Within HSE06, H interstitial near the HfO2–Ge(001) interface (3.8 Å into the amorphous HfO2 from interface 1, the upper (001) face of Ge against HfO2, bonded to 1 O at charge +1, bonded to 3 Hf at charge -1) (remark: one site in one model; shallow levels aren't counted; includes a wider rearrangement of the stack; its depth differs with its charge) is found to have a charge state of lowest formation energy over the whole Ge band gap of 1 e.
Within HISS, a Ge dangling bond (backed by three Ge) with added OH near the Al2O3/Ge(001) interface (0.3 Å into the Ge from interface 1, the upper (001) face of Ge against Al2O3) (remark: one site in one model; shallow levels aren't counted; a lower structure may be missing; the passivant also bonds to other atoms; includes a wider rearrangement of the stack) is found to have a charge state of lowest formation energy over the whole Ge band gap of 0.00 e.
Within HISS, an O dangling bond (backed by one Ge) with F in place of the O near the interface of GeO2 on Ge(001) (5.0 Å into the amorphous GeO2 from interface 2) (remark: one site in one model; shallow levels aren't counted) is found to have a charge state of lowest formation energy over the whole Ge band gap of 0.00 e.